BEEF-vdW gives GaAlTa16 (C2/m) (remark: doubtful: it includes the strain energy of another functional's geometry) a mixing energy relative to Ta8Al and Ta8Ga in the I4/mmm structure of 0.798 meV/atom.